DFT results

a single Ge adatom on bare GaN(10-10) | r²SCAN+rVV10 (remark: not checked against measurements; a lower site may have been missed; the adatom is metastable, as it's lower once it enters or rearranges the surface) | adsorption energy relative to the free atom (negative = bound): -3.034 eV
isolated Al adatom on a 1T-HfS2 monolayer | HSE06+D3(BJ)//r²SCAN+rVV10 (remark: the same calculation in r2SCAN+rVV10 missed its lab check on metal adatoms; the program warned about an electronic state; may depend on the cell and k-mesh) | adsorption energy relative to the free atom (negative = bound): -2.396 eV
a single Pd adatom on one layer of pseudomorphic Pd on Cu(100) | RPBE (remark: the same calculation in r2SCAN+rVV10 missed its lab check on metal adatoms; the adatom is partly embedded, or the surface buckles under it; the added element's arrangement is assumed) | adsorption energy relative to the free atom (negative = bound): -2.609 eV
a single Pt adatom on Ag(111) under 3% of biaxial tension | r²SCAN+rVV10 (remark: this method missed its lab check on metal adatoms) | adsorption energy relative to the free atom (negative = bound): -4.145 eV
single V atom adsorbed on Rh(100) | DFT-PBEsol (remark: the same calculation in r2SCAN+rVV10 missed its lab check on metal adatoms) | adsorption energy relative to the free atom (negative = bound): -6.479 eV
single Co atom adsorbed on V(110) | r²SCAN+rVV10 (remark: this method missed its lab check on metal adatoms; functionals disagree on its spin; the slab's magnetism may be an artefact) | adsorption energy relative to the free atom (negative = bound): -4.327 eV
isolated Ir(ads) on biaxially strained Pt(111) (ε = −1.5%, compressive) | r²SCAN+rVV10 (remark: this method missed its lab check on metal adatoms; the program warned about an electronic state) | adsorption energy relative to the free atom (negative = bound): -4.773 eV
Sn adatom on bare TaC(100) | rev-vdW-DF2 (remark: the same calculation in r2SCAN+rVV10 missed its lab check on metal adatoms) | adsorption energy relative to the free atom (negative = bound): -3.516 eV
single Os atom adsorbed on Fe(100) | r²SCAN+rVV10 (remark: this method missed its lab check on metal adatoms) | adsorption energy relative to the free atom (negative = bound): -6.560 eV
single Y atom adsorbed on Al(111) | r²SCAN+rVV10 (remark: this method missed its lab check on metal adatoms) | adsorption energy relative to the free atom (negative = bound): -3.720 eV
B monomer on monolayer WSe2 | r²SCAN+rVV10 (remark: not checked against measurements; a lower site may have been missed; the adatom is metastable, as it's lower once it enters or rearranges the surface) | adsorption energy relative to the free atom (negative = bound): -2.107 eV
single Co atom adsorbed on Re(0001) | RPBE (remark: the same calculation in r2SCAN+rVV10 missed its lab check on metal adatoms) | adsorption energy relative to the free atom (negative = bound): -3.670 eV
single Ag atom adsorbed on Mg(0001) | r²SCAN+rVV10 (remark: this method missed its lab check on metal adatoms) | adsorption energy relative to the free atom (negative = bound): -2.388 eV
single Co atom adsorbed on Zr(0001) | DFT-PBEsol (remark: the same calculation in r2SCAN+rVV10 missed its lab check on metal adatoms; the adatom is metastable, as it's lower once it enters or rearranges the surface; functionals disagree on its spin) | adsorption energy relative to the free atom (negative = bound): -5.549 eV
Al monomer on monolayer WS2 | HSE06+D3(BJ)//r²SCAN+rVV10 (remark: the same calculation in r2SCAN+rVV10 missed its lab check on metal adatoms; D3's coefficients switch near this geometry; the program warned about an electronic state) | adsorption energy relative to the free atom (negative = bound): -1.197 eV
single Ti adatom on monolayer h-BN under 1.5% of biaxial tension | rev-vdW-DF2 (remark: the same calculation in r2SCAN+rVV10 missed its lab check on metal adatoms; a closer site of lower spin may have been missed) | adsorption energy relative to the free atom (negative = bound): -1.003 eV
a single Ir adatom on monolayer 1T-HfSe2 | r²SCAN+rVV10 (remark: this method missed its lab check on metal adatoms; may depend on the cell and k-mesh) | adsorption energy relative to the free atom (negative = bound): -4.912 eV
single adsorbed copper atom on (111)-oriented gold strained 3% in biaxial tension | DFT-PBEsol (remark: the same calculation in r2SCAN+rVV10 missed its lab check on metal adatoms) | adsorption energy relative to the free atom (negative = bound): -3.129 eV
single Zn atom adsorbed on Nb(110) | RPBE (remark: the same calculation in r2SCAN+rVV10 missed its lab check on metal adatoms) | adsorption energy relative to the free atom (negative = bound): -0.987 eV
a single Zn adatom on Ta(100) | DFT-PBEsol (remark: the same calculation in r2SCAN+rVV10 missed its lab check on metal adatoms) | adsorption energy relative to the free atom (negative = bound): -1.807 eV
Ge adatom on bare AlN(10-10) | r²SCAN+rVV10 (remark: not checked against measurements) | adsorption energy relative to the free atom (negative = bound): -2.984 eV
isolated Au(ads) on biaxially strained Ru(0001) (ε = −1.5%, compressive) | r²SCAN+rVV10 (remark: this method missed its lab check on metal adatoms) | adsorption energy relative to the free atom (negative = bound): -3.711 eV